PBEsol predicts that wolframite-type MgMoO4 [P2/c] has an electron effective mass of 1.78 m0.
r2SCAN-L predicts that ZrSc2S4 [Cmmm] has a volume per atom of 19.7 Å3/atom.